1. two-dimensional NbOCl2 monolayer with the NbOI2-type lattice, relaxed from a polar start: r2SCAN meta-GGA (remark: the same calculation in r2SCAN+rVV10 missed its lab check) polar displacement of the metals along the metal-oxygen chain axis 0.133 Å
2. single layer of NbOI2-type NbOI2, relaxed from a polar start: r²SCAN+rVV10 (remark: this method missed its lab check) polar displacement of the metals along the metal-oxygen chain axis 0.108 Å